DFT results

[B2GP-PLYP-D3(BJ)//ωB97X-D3(BJ)] gas-phase dissociative ionization e⁻ + AlMe(NHMe) → Al(NHMe) + CH3⁺ + 2 e⁻ (remark: not checked against measurements): thermochemical threshold energy at 0 K = 11.44 eV
[ωB97M-V//ωB97X-D3(BJ)] electron attachment to an isolated PCl2(SH) molecule with dissociation into neutral PCl2 and the SH⁻ anion (remark: not checked against measurements): thermochemical threshold energy at 0 K = 0.40 eV